Simulation summary

Crystal  System  Functional  Remark  ¹⁷O quadrupolar coupling constant C_Q [MHz]
a-InGaZnO₄ at a low density of 4.75 g/cm³  O atom (bonded to 1 In, 1 Ga and 1 Zn; 3.21 Å from the defect) at interstitial H (charge -1; as a hydroxyl; nearest metals Zn at 2.6 Å, In at 2.7 Å, Ga at 2.7 Å, Zn at 2.8 Å and Ga at 2.9 Å)  LAK on r2SCAN geometries  such values missed their lab check; a learned potential made the glass; metals trap two of the electrons, and in HSE06 such forms are almost never as stable as charge +1; includes a lasting rearrangement of the glass  -3.17